* NaHg2InS4 (I-42m): r2SCAN+rVV10 mean Bader charge (Na) 0.85 e, mean Bader charge (Hg) 0.59 e, mean Bader charge (In) 1.35 e, mean Bader charge (S) -0.85 e
* Ba2ScMoO6 (P42/mnm): r2SCAN+U hole mass (in the ab plane) 7.2 m_e, hole mass (along c) 1.3 m_e
* Sc6Cu5Ga (Cmmm): r²SCAN interband ε2 (3 eV) 9.5, interband ε2 (5 eV) 11
* KY2CuS4 (Cmcm): r²SCAN mean Bader charge (K) 0.83 e, mean Bader charge (Y) 2.02 e, mean Bader charge (Cu) 0.44 e, mean Bader charge (S) -1.33 e
* Cu8ZnGe2 (Immm): r²SCAN resistivity times mean free path along worst axis 11.9 ×10⁻¹⁶ Ω m²
* Nb5Ir (Cmmm): r²SCAN resistivity times mean free path along worst axis 9.58 ×10⁻¹⁶ Ω m²
* Ag12Zn3Al (P4/mmm): r²SCAN reflectance (450 nm) 74 %, reflectance (550 nm) 77 %, reflectance (633 nm) 83 %, reflectance (650 nm) 86 %
* YCo2Cu (R3m): r²SCAN colour CIELAB (L*) 79, colour CIELAB (a*) 0.00, colour CIELAB (b*) -1, colour CIELAB (C*) 1
* Li2SbPO2F6 (P1): r²SCAN energy above hull 41 meV/atom, cohesive energy 4.34 eV/atom, density 3.10 g/cm³, formation energy with spin-orbit coupling -2.665 eV/atom
* ScWB3 (Cmcm): r²SCAN permittivity at 633 nm (ε1) 3.7, permittivity at 633 nm (ε2) 22
* NaLiCrCl6 (P312): r2SCAN+U plasma frequency 0.92 eV, rms Fermi velocity 1.09 ×10⁵ m/s, resistivity times mean free path 68.9 ×10⁻¹⁶ Ω m², lowest plasma frequency 0.67 eV, highest plasma frequency 1.28 eV, resistivity times mean free path along best axis 42.1 ×10⁻¹⁶ Ω m²
* HfPd9Al2 (P4/mmm): r²SCAN states at Fermi level with spin-orbit coupling 0.53 per eV per atom
* Na3LaAc2S6 (C2/m): r2SCAN+rVV10 volume 26.4 Å³/atom
* C14H12BrNO4 (C2): HSE calculated least direct gap 4.58 eV, calculated band gap with spin-orbit coupling 4.58 eV
* Ce3B2N4 (Immm): r²SCAN net moment 0.00 μB/atom
* K2Cd2F7 (Cmmm): HSE calculated band gap 0.00 eV
* CuNiF5 (P-1): r2SCAN+U field gradient Vzz (Cu) -19.2 ×10²¹ V/m², field gradient's asymmetry (Cu) 0.07, quadrupole coupling size (Cu) 102 MHz, highest NQR line (Cu) 51.2 MHz, field gradient Vzz (Ni) -5.03 ×10²¹ V/m², field gradient's asymmetry (Ni) 0.77
* CuZnCr4Se8 (F-43m): r²SCAN states at the Fermi level 0.36 per eV per atom
* Li2MnNpCl8 (P2/m): r2SCAN+U band centre from the valence band top (filled shells, Cl 3p) -2.17 eV
* PrH2Br (R-3m): r2SCAN+rVV10 distance to the next valence band 1.45 eV
* C13H18N2OS (Cc): r2SCAN+rVV10 energy above hull 157 meV/atom, cohesive energy 4.63 eV/atom, density 1.36 g/cm³
* Nb2S2IBr (Imm2): HSE calculated band gap 0.92 eV
* TaV2AuN (P4/mmm): r²SCAN absorption of a small sphere in water (400 to 700 nm) 12 μm²/μm³, absorption of a small sphere in water (700 to 1350 nm) 4.1 μm²/μm³
* Tl2SiF6 (Fm-3m): r2SCAN + spin-orbit coupling valence spin splitting 0.00 meV, valence spin splitting coefficient α 0.00 eV Å, conduction spin splitting 0.00 meV, conduction spin splitting coefficient α 0.00 eV Å